SCAN predicts that LuY3S3O4 (Amm2) (remark: doubtful: it includes the strain energy of another functional's geometry) has a formation energy referenced to the Amm2 phases of Y4S3O4 and Lu4S3O4 of -3.409 meV per atom.